Compound  Symmetry  Functional  Result  expt.
PbF2  I4/mmm  r2SCAN meta-GGA  volumetric mass density 9.27 g/cc; formation energy ΔEcp relative to the most competing phases 212 meV atom⁻¹; cohesive energy (E_coh) 3.87 eV per atom  PbF2 (PbCl2 type, Pnma): cohesive energy = 244.2 kcal/mol, or 3.53 eV per atom; PbF2 (phase not stated): density = 8.24 g/cm³ (298 K)
LiCoBr2F  C2/m  r2SCAN+U  volumetric mass density 4.19 g/cc; formation energy ΔEcp relative to the most competing phases 56 meV atom⁻¹  -